When KMgIrH6 in P312 is calculated with DFT (r2SCAN), the hole mass (in the ab plane) is 14 m_e.

When AlV3O6 in C2 is calculated with r2SCAN+U, the hole mass (along a) is 42 m_e.

When BaCu2GeS4 in I222 is calculated with DFT (r2SCAN), the hole mass (along b) is 0.50 m_e, the hole mass (along c) is 0.70 m_e and the hole mass (along a) is 1.1 m_e.

When MnBr2 in R-3m is calculated with r2SCAN+U+rVV10, the hole mass (in the ab plane) is 1.6 m_e.